* Ba1 Se3 (C2/m, #12): r2SCAN unit-cell edge length a 10.51 angstrom, unit-cell edge length b 5.093 angstrom, lattice parameter c 4.501 angstrom, mass density 5.258 g cm⁻³, average nearest-neighbor distance 2.828 angstrom, cell angle beta (conventional cell) 101.0 deg; vs experiment: Ba1 Se3 (BaS3 type, P-421m): density 5.52 g/cm³ (X-ray powder diffraction)